Calculated properties

Formula  Case  Theory  Remark  Minimum bond length d(In–Se) for In in 6-fold coordination [Å]  Largest In–Se interatomic distance for In with 6 neighbours [Å]  r(In–Se) at the 4-coordinate In site [Å]  r(In–Te) at the 4-coordinate In site [Å]
monolayer In₂Se₂Te in the α-In₂Se₃ structure with atomic sequence Se–In–Se–In–Te from bottom to top  reversed state with the fourfold cation uppermost, in-plane lattice held at the polar value, polar state having the fourfold cation beneath  r²SCAN+rVV10  not checked against measurements  2.71  2.91  2.51  2.80